We ran r2SCAN meta-GGA on a neutral Rh antisite on the Ge site (RhGe) (site 1 of 3) in tetragonal Rh$_{3}$La$_{2}$MgGe$_{4}$ (P$\bar{4}$m2) (30-atom supercell) and found that its average outward relaxation of the first-neighbor shell around the defect is 0.074 Å and its greatest distance moved by any host atom is 0.193 Å.
When a neutral P vacancy (VP) in orthorhombic AuSrP (Pmmm) (24-atom supercell) is calculated with r2SCAN meta-GGA, the average outward relaxation of the first-neighbor shell around the defect is 0.106 Å and the greatest distance moved by any host atom is 0.207 Å.
When a neutral Se antisite on the S site (SeS) in orthorhombic Cd$_{3}$S$_{2}$Se (Immm) (30-atom supercell) is calculated with r2SCAN meta-GGA, the average outward relaxation of the first-neighbor shell around the defect is 0.062 Å and the greatest distance moved by any host atom is 0.066 Å.
When a neutral Zn antisite on the Be site (ZnBe) (site 1 of 2) in monoclinic ZnBe$_{2}$Te$_{3}$ (Cc) (36-atom supercell) is calculated with r2SCAN meta-GGA, the average outward relaxation of the first-neighbor shell around the defect is 0.139 Å and the greatest distance moved by any host atom is 0.149 Å.
When a neutral Se antisite on the S site (SeS) in rhombohedral Hg$_{2}$Cd$_{2}$SSe$_{3}$ (R3m) (32-atom supercell) is calculated with r2SCAN meta-GGA, the average outward relaxation of the first-neighbor shell around the defect is 0.076 Å and the greatest distance moved by any host atom is 0.080 Å.
When a neutral Se antisite on the W site (SeW) (site 3 of 3) in hexagonal W$_{2}$SeTe$_{3}$ (P$\bar{6}$m2) (48-atom supercell) is calculated with r²SCAN+rVV10, the average outward relaxation of the first-neighbor shell around the defect is 0.310 Å and the greatest distance moved by any host atom is 0.538 Å.
When a neutral Si vacancy ($\mathrm{Vac_{Si}}$) (next to 4 Si, 1 Ti and 3 V) in monoclinic VTiSi$_{4}$ (C2/m) (36-atom supercell) is calculated with r2SCAN meta-GGA, the average outward relaxation of the first-neighbor shell around the defect is -0.025 Å and the greatest distance moved by any host atom is 0.203 Å.
When a neutral Zn vacancy (VZn) in cubic ZnPt$_{6}$Sb (Fm$\bar{3}$m) (32-atom supercell) is calculated with r2SCAN meta-GGA, the average outward relaxation of the first-neighbor shell around the defect is -0.016 Å and the greatest distance moved by any host atom is 0.016 Å.
We ran r2SCAN meta-GGA on a neutral Si vacancy (site 6 of 7) in SnGe2Si7 (P1) (30-atom cell) and found that its average outward relaxation of the first-neighbor shell around the defect is -0.586 Å and its greatest distance moved by any host atom is 2.146 Å.
When a neutral Al antisite on the Zr site (AlZr) in tetragonal AlCo$_{2}$Zr$_{2}$ (P4/mbm) (30-atom supercell) is calculated with r2SCAN meta-GGA, the average outward relaxation of the first-neighbor shell around the defect is -0.116 Å and the greatest distance moved by any host atom is 0.202 Å.
When a neutral Ru vacancy (VRu) (7-fold site) in triclinic Pt$_{2}$Ru$_{3}$La$_{8}$ (P$\bar{1}$) (26-atom supercell) is calculated with r2SCAN meta-GGA, the average outward relaxation of the first-neighbor shell around the defect is 0.015 Å and the greatest distance moved by any host atom is 0.296 Å.
When a neutral Ga vacancy (VGa) in orthorhombic AlGa$_{2}$YN$_{4}$ (Pmm2) (32-atom supercell) is calculated with HSE06 hybrid DFT, the average outward relaxation of the first-neighbor shell around the defect is 0.269 Å and the greatest distance moved by any host atom is 0.395 Å.
We ran r2SCAN meta-GGA on a neutral Pt vacancy in Hf3Ti2Pt3 (P63/mcm) (32-atom cell) and found that its average outward relaxation of the first-neighbor shell around the defect is 0.006 Å and its greatest distance moved by any host atom is 0.141 Å.
When a neutral P vacancy (VP) (site 3 of 8) in trigonal Al$_{4}$GaIn$_{3}$P$_{8}$ (P3m1) (48-atom supercell) is calculated with r2SCAN meta-GGA, the average outward relaxation of the first-neighbor shell around the defect is -0.276 Å and the greatest distance moved by any host atom is 0.391 Å.
When a neutral Mo vacancy (site 2 of 2) in Nb2Mo3N5 (P-6m2) (40-atom cell) is calculated with r2SCAN meta-GGA, the average outward relaxation of the first-neighbor shell around the defect is 0.069 Å and the greatest distance moved by any host atom is 0.132 Å.
We ran r²SCAN+D3(BJ) on a neutral Se antisite on the P site (SeP) in monoclinic AlPSe$_{3}$ (C2/m) (30-atom supercell) and found that its average outward relaxation of the first-neighbor shell around the defect is 0.060 Å and its greatest distance moved by any host atom is 0.490 Å.